First-principles data

| Formula | Case | Method | Computed E_gap (at the transition state) [eV] |
|---|---|---|---|
| (Be, Ge)-codoped w-AlN with Be on 25% and Ge on 25% of cation sites | zero stress, single Al₂₄Be₁₂Ge₁₂N₄₈ SQS, lowest-energy unconstrained switching path found, 48 f.u. reversed | HSE06 on r2SCAN+rVV10 geometries | 3.57 |